Calculated properties

Na5CoO2S [P4/mmm], (100) surface, ending in Na3CoO2 over Na2S, from the bulk band edges by r2SCAN meta-GGA → ionization potential 3.06 eV